First-principles data

CsCuTeS3 (P213) | r2SCAN+rVV10 | mass per unit volume 3.73 g/cm³ | energy relative to competing phases 7 meV atom⁻¹ | cohesive energy of the solid 3.33 eV per atom
Zr2Ru3Si4 (C2/c) | r²SCAN | mass per unit volume 7.44 g/cm³ | energy relative to competing phases -58 meV atom⁻¹ | cohesive energy of the solid 6.35 eV per atom | D(E_F) 0.31 per eV per atom
chalcostibite copper antimony disulphide | r2SCAN+D4 | mass per unit volume 5.04 g/cm³ | energy relative to competing phases 3 meV atom⁻¹; vs lab value: density 4.95 g/cm³ (chalcostibite, natural mineral)
Ag2Bi4Te7 (R-3m) | r2SCAN+rVV10 | mass per unit volume 7.86 g/cm³ | energy relative to competing phases 31 meV atom⁻¹ | cohesive energy of the solid 2.79 eV per atom
KPt4Ga4 (I422) | r²SCAN | mass per unit volume 10.21 g/cm³ | energy relative to competing phases 84 meV atom⁻¹ | cohesive energy of the solid 4.45 eV per atom | D(E_F) 0.41 per eV per atom
MgAu2 (Cmcm) | r²SCAN | mass per unit volume 13.31 g/cm³ | energy relative to competing phases 4 meV atom⁻¹ | cohesive energy of the solid 3.33 eV per atom | D(E_F) 0.25 per eV per atom
Ca5Si2N6 (C2/m) | r²SCAN | mass per unit volume 3.08 g/cm³ | energy relative to competing phases -30 meV atom⁻¹ | cohesive energy of the solid 5.08 eV per atom
NbGeSb (P4/nmm) | DFT-LDA | mass per unit volume 8.69 g/cm³ | energy relative to competing phases -35 meV atom⁻¹ | D(E_F) 0.25 per eV per atom
Mg3Ag2 (R-3m) | r²SCAN | mass per unit volume 5.14 g/cm³ | energy relative to competing phases 14 meV atom⁻¹ | cohesive energy of the solid 2.34 eV per atom | D(E_F) 0.27 per eV per atom
Hg3VO2F6 (R-3m) | r2SCAN+rVV10 | mass per unit volume 7.87 g/cm³ | energy relative to competing phases 1 meV atom⁻¹ | cohesive energy of the solid 3.47 eV per atom
zirconium pentatelluride (Cmcm), ISPIN = 1 | r2SCAN+D4 | mass per unit volume 5.87 g/cm³ | D(E_F) 0.023 per eV per atom; vs lab value: ZrTe5 (Cmcm): density 6.079 g/cm³ (298 K, pycnometry)
Gd2AgSi3 (Fddd) | r2SCAN+rVV10 | mass per unit volume 7.00 g/cm³ | energy relative to competing phases -27 meV atom⁻¹ | cohesive energy of the solid 5.04 eV per atom | D(E_F) 0.31 per eV per atom
Ca7V3N9 (P-1) | r²SCAN | mass per unit volume 3.39 g/cm³ | cohesive energy of the solid 5.12 eV per atom
Sc2Co3Ru (P63/mmc) | r²SCAN | mass per unit volume 7.10 g/cm³ | energy relative to competing phases 6 meV atom⁻¹ | cohesive energy of the solid 5.07 eV per atom | D(E_F) 0.81 per eV per atom
NaZnAs (P4/nmm) | r2SCAN+rVV10 | mass per unit volume 4.57 g/cm³ | energy relative to competing phases -107 meV atom⁻¹ | cohesive energy of the solid 2.50 eV per atom
K2HoWO4(PO4) (Ibca) | r²SCAN | mass per unit volume 4.76 g/cm³ | energy relative to competing phases -17 meV atom⁻¹
InTaS2 (P-6m2) | GGA-PBEsol | mass per unit volume 7.38 g/cm³ | energy relative to competing phases -21 meV atom⁻¹ | D(E_F) 0.33 per eV per atom
zinc telluride (F-43m) | r2SCAN+rVV10 | mass per unit volume 5.70 g/cm³ | energy relative to competing phases -363 meV atom⁻¹ | cohesive energy of the solid 2.63 eV per atom; vs lab value: density 5.68 g/cm³ (sphalerite), cohesive energy 2.25 eV per atom (298 K)
Ca2Ga2O2Se3 (Pnma) | r²SCAN | mass per unit volume 3.76 g/cm³ | energy relative to competing phases 234 meV atom⁻¹ | cohesive energy of the solid 4.26 eV per atom
CaCu5-type LaCu5 | r²SCAN | mass per unit volume 8.14 g/cm³ | energy relative to competing phases -12 meV atom⁻¹ | cohesive energy of the solid 4.04 eV per atom | D(E_F) 0.63 per eV per atom
Pd2Se3 (Pmmn) | r2SCAN+rVV10 | mass per unit volume 6.30 g/cm³ | energy relative to competing phases 35 meV atom⁻¹ | cohesive energy of the solid 3.69 eV per atom
Cu3Sn (P63/mmc) | r2SCAN+rVV10 | mass per unit volume 9.28 g/cm³ | energy relative to competing phases 13 meV atom⁻¹ | cohesive energy of the solid 3.96 eV per atom | D(E_F) 0.24 per eV per atom; vs lab value: Cu3Sn (orthorhombic Cu3Ti type, Pmmn): density 8.9 g/cm³
Hf2CdC (P63/mmc) | r²SCAN | mass per unit volume 11.39 g/cm³ | cohesive energy of the solid 5.99 eV per atom | D(E_F) 0.38 per eV per atom
ThHf7O16 (Fm-3m) | r2SCAN0 | mass per unit volume 10.81 g/cm³ | energy relative to competing phases 113 meV atom⁻¹